Calculated properties

monoclinic Na$_2$BePH (space group P2$_1$/m) by r2SCAN with spin–orbit coupling → valence spin splitting 0.00 meV, valence spin splitting coefficient α 0.00 eV Å, conduction spin splitting 0.00 meV, conduction spin splitting coefficient α 0.00 eV Å
rhombohedral Sr$_2$Ca(PO$_4$)$_2$ (space group R$\bar{3}$m) by r2SCAN with spin–orbit coupling → valence spin splitting 0.00 meV, valence spin splitting coefficient α 0.00 eV Å, conduction spin splitting 0.00 meV, conduction spin splitting coefficient α 0.00 eV Å
tetragonal PbHg$_2$F$_8$ (lead mercury fluoride) (space group I$\bar{4}$2m) by r2SCAN with spin–orbit coupling → valence spin splitting 55 meV, conduction spin splitting 0.00 meV
tetragonal Li$_2$Ti$_2$CoRhSn$_2$ (space group P$\bar{4}$m2) by r2SCAN with spin–orbit coupling → valence spin splitting 0.00 meV, conduction spin splitting 0.00 meV